Computed values

antipolar orthorhombic (Pbca) Hf0.5Zr0.5O2 with La on 3.12% of the cation sites, Gd on 3.12% of the cation sites and compensating vacancies on 1.56% of the O sites, stress-free, one quasi-random Hf15Zr15LaGdO63 cell | r²SCAN+rVV10 | mean Bader charge of La: 2.12 e | mean Bader charge of Hf: 2.72 e | mean Bader charge of Zr: 2.69 e | mean Bader charge of Gd: 2.21 e | mean Bader charge of O: -1.36 e
antipolar Pbca-HfO$_{2}$ with 12.5% of the host cations replaced by lanthanum and 3.12% of the oxygen sites left vacant to compensate, clamped to the polar phase's (111) plane at -2% biaxial strain, in its own lowest orientation, one quasi-random Hf28La4O62 cell | r²SCAN+rVV10 | mean Bader charge of La: 2.14 e | mean Bader charge of Hf: 2.71 e | mean Bader charge of O: -1.36 e
ZrO$_{2}$, tetragonal, S.G. P42/nmc, cation sites 12.5% La and 6.25% W, stress-free, one quasi-random Zr26La4W2O64 cell | r²SCAN+rVV10 (remark: the tetragonal cell is distorted, and is tetragonal only on average) | mean Bader charge of La: 2.16 e | mean Bader charge of Zr: 2.69 e | mean Bader charge of W: 3.13 e | mean Bader charge of O: -1.33 e